HSE06+D3 run on tetragonal LaPSrTe (P4/nmm, #129) finished: magnetic moment = 0.00 μ_B/atom
DFT-r2SCAN run on Ba4Ru3O10 (Cmce) finished: magnetic moment = 0.00 μ_B/atom
DFT-r2SCAN run on Y2Co17 (R-3m) finished: magnetic moment = 1.52 μ_B/atom; vs expt.: saturation moment per atom = 1.42 μB (Th2Zn17 type)
r2SCAN+rVV10 run on Zn2InAl3Se8 (C2) finished: magnetic moment = 0.00 μ_B/atom
DFT-r2SCAN run on cubic hafnium monoxide (HfO) (Fm-3m, #225) finished: magnetic moment = 0.00 μ_B/atom
r2SCAN+rVV10 run on cubic As5Ga7Se3 (P213, #198) finished: magnetic moment = 0.00 μ_B/atom
DFT-r2SCAN run on tetragonal As2InW17 (I-4m2, #119) finished: magnetic moment = 0.00 μ_B/atom
DFT-r2SCAN run on monoclinic As2Fe10GaGe2K (Pm, #6) finished: magnetic moment = 1.66 μ_B/atom
DFT-r2SCAN run on rhombohedral N5Sc2Ti2Zr (R-3m, #166) finished: magnetic moment = 0.00 μ_B/atom
DFT-r2SCAN run on trigonal C3Pt2Ti2W2 (P-3m1, #164) finished: magnetic moment = 0.00 μ_B/atom
DFT-r2SCAN run on KSr2Y2ZrSb2S2Cl (P4/nmm) finished: magnetic moment = 0.00 μ_B/atom
DFT-r2SCAN run on tetragonal As2BeSi3 (I-4m2, #119) finished: magnetic moment = 0.00 μ_B/atom
rev-vdW-DF2 run on GaS (R3m) finished: magnetic moment = 0.00 μ_B/atom
DFT-r2SCAN run on tetragonal Co2Ge2U (I4/mmm, #139) finished: magnetic moment = 0.06 μ_B/atom
DFT-r2SCAN run on triclinic CaMoO24Y12Zr2 (P-1, #2) (remark: the magnetic order is undecided) finished: magnetic moment = 0.10 μ_B/atom
r2SCAN+rVV10 run on tetragonal beryllium telluride (BeTe) (P42/mnm, #136) finished: magnetic moment = 0.00 μ_B/atom